- orthorhombic Mg3PAs [Pmm2]: PBE+D3 effective mass of electrons 0.16 m_e
- monoclinic Mg3Mn3CrO8 [C2/m]: PBE+U mean atomic volume 10.7 Å³ per atom
- Ti [Im-3m]: DFT (PBE) mean density of states in a window of roughly ±0.2 eV centred on EF 2.318 states/eV per atom, mean Fermi velocity ⟨vF⟩ 2.944 10⁵ m/s
- hexagonal MoSeTe [P-6m2]: PBE+D3(BJ) elastic stiffness coefficient c33 68.94 GPa, elastic stiffness coefficient c44 26.57 GPa, hole effective mass (harmonic mean over directions) 0.786 m_e